Simulation summary

According to DFT (r2SCAN), SrPdZn6 (space group P4/mmm) has a ρλ along the worst axis of 13.9 ×10⁻¹⁶ Ω m².